DFT results

Q: What does r2SCAN+rVV10 give for SnWO5 (P21/c)?
A: The E_f is -2.12 eV atom⁻¹.

Task: estimate the r²SCAN result for Cu3Zn2O5 (P222).
Answer: E_f -1.07 eV atom⁻¹

Q: What does r2SCAN+rVV10 give for orthorhombic IrPtSnSiSb (No. 36)?
A: The E_f is -0.41 eV atom⁻¹.

Task: estimate the r²SCAN result for TaFe3 (Cmcm) (no spin).
Answer: E_f 0.48 eV atom⁻¹